Ba2 Bi1 O6 Ta1 (C2/m), (010)-plane biaxial strain: +3%, cell clamped out of plane by DFT-PBEsol → half-trace of the in-plane stress tensor (compression negative) 8.075 GPa
beta-WO<sub>3</sub> (Pbcn), (001)-plane biaxial strain: -3%, cell clamped out of plane by r2SCAN+rVV10+SOC → half-trace of the in-plane stress tensor (compression negative) -5.422 GPa
Al1 Ba2 Zn1 (Imm2), -0.75% biaxial strain parallel to (100) by hybrid DFT (HSE06) → half-trace of the in-plane stress tensor (compression negative) -0.459 GPa
Al3 Ir7 (C2/m), +2% biaxial strain parallel to (010) by DFT (r2SCAN) (remark: doubtful: two programs disagree under PBEsol) → half-trace of the in-plane stress tensor (compression negative) 7.268 GPa